Calculated properties

Compound & Symmetry & experimental value & Method & Remark & Result \\
\hline
CoNiPr2O6 & P21/c & - & r2SCAN+U & 4f moments left out & largest site-resolved magnetic moment 1.54 μB; μ_0M_s 0.308 T; energy change from FM to the most stable non-FM ordering 47 meV per magnetic atom \\
Cr4TiZr & P-3m1 & - & r2SCAN & - & largest site-resolved magnetic moment 1.87 μB; μ_0M_s 0.00 T; unsigned degree of spin polarisation at E_F 0.00 %; energy change from FM to the most stable non-FM ordering -12 meV per magnetic atom \\
AlFe2Ge & Fm-3m & - & r2SCAN & - & largest site-resolved magnetic moment 1.17 μB; μ_0M_s 0.00 T; unsigned degree of spin polarisation at E_F 0.00 %; energy change from FM to the most stable non-FM ordering -18 meV per magnetic atom \\
CrO2 & Pnma & CrO2 (rutile, P42/mnm): saturation magnetisation 0.647 T (293 K) & r2SCAN+U & - & largest site-resolved magnetic moment 1.88 μB; μ_0M_s 0.75 T; unsigned degree of spin polarisation at E_F 100 %; energy change from FM to the most stable non-FM ordering 68 meV per magnetic atom \\